Simulation summary

HSE06 predicts that Mn₃Sb₂S₆ (space group Cmc2₁) has a calculated smallest direct band-gap energy Eg,dir of 1.91 eV.